Simulation summary

| compound | space group | case | method | remark | segregation energy (on the lowest site in the fault, negative if bound) [eV] |
|---|---|---|---|---|---|
| Ge | Fd-3m | interstitial Na at the coherent twin boundary on (111), charge +1 | r²SCAN (VASP) | not checked against measurements | -0.543 |